| Crystal | Symmetry | Case | Functional | Result |
|---|---|---|---|---|
| Ta2SnO6(0 1 0) surface | C2/m | 5.8 Å thick film | r2SCAN meta-GGA | E_surf 0.9 J/m2 |
| AlVO4 | Cmcm | (110) surface, 9.1 Å film | HSE06 hybrid DFT | average nearest-neighbor distance 1.691 angstrom; slab thickness between the outermost nuclei 6.663 angstrom; shortest nearest-neighbor distance 1.632 angstrom |
| CuAlTe2 | - | neutral vacancy on the copper sublattice in a sheet, 36-site supercell | DFT (PBEsol) | largest atomic spin magnetic moment 0.061 μB |
| Sc3Hf5N8 | R-3m | neutral vacancy on the nitrogen sublattice (next to 4 Hf and 2 Sc), 32-site supercell | r2SCAN meta-GGA | DOS near EF (about ±0.4 eV) 0.236 states/eV per atom |